Computed values

Crystal	Case	Theory	Remark	z coordinate relative to the highest non-hydrogen atom of the slab without adsorbate [Å]
bare Mo(110) surface	N atom (in C8H24N4Ta; bonded to 2 C and Ta, and to Mo of the surface; N-C 1.45 to 1.47 Å, N-Ta 2.35 Å, N-surface Mo 2.19 Å) of reacted Ta(NMe2)5 (split into C8H24N4Ta (on Mo) and C2H6N (on Mo)), coverage 0.89 per nm²	r2SCAN+rVV10	other products may be lower	2.3
bare Ir(111)	F atom (bonded to S; F-S 1.57 Å; one of 2 alike) of intact adsorbed SF4, coverage 0.98 per nm²	r2SCAN+rVV10	at best metastable, as a reacted form is lower	3.4